First-principles data

| Compound | Space group | Case | Theory | Remark | Result |
|---|---|---|---|---|---|
| 3C-silicon carbide | F-43m | Ag-for-Si substitution (Ag_Si), 3C polytype, charge -1, spin 1, about C3v symmetry, nucleus: Si with 4 C at 1.84 to 1.90 Å, 1.84 Å from the atom with the most spin, mean of 6 alike | r2SCAN on HSE06 geometries | - | net spin within the atom's Voronoi cell 0.012 electrons |
| diamond cubic Si | Fd-3m | Te on Si's site next to a vacancy of Si, charge 0, spin 1, about C3v symmetry, nucleus: Si with 4 Si at 2.35 to 2.37 Å, 2.37 Å from the atom with the most spin, mean of 6 alike | hybrid DFT (HSE06) | the ground state is unsure | net spin within the atom's Voronoi cell 0.046 electrons; net s-electron spin within the atom's projector augmented-wave sphere 0.002 electrons; p-orbital spin population in the atom's PAW sphere 0.012 electrons; d-orbital spin population in the atom's PAW sphere 0.003 electrons |
| gallium arsenide | - | H interstitial paired with As on the Ga site (H_i–As_Ga), charge 0, spin 1/2, about C3v symmetry, nucleus: Ga with 4 As at 2.44 to 2.46 Å and 1 H at 2.62 Å, 2.46 Å from the atom with the most spin, mean of 3 alike | DD-PBE0 on HSE06 geometries | this charge is never the stable one | net spin within the atom's Voronoi cell 0.004 electrons |
| monoclinic hafnia | P21/c | Zr-for-Hf substitution paired with a Ta-for-Hf substitution (Zr_Hf–Ta_Hf), charge 0, spin 1/2, about C1 symmetry, nucleus: Ta with 7 O at 2.01 to 2.23 Å, part of the defect and with the most spin | PBEsol on HSE06 geometries | - | net spin within the atom's Voronoi cell 0.541 electrons |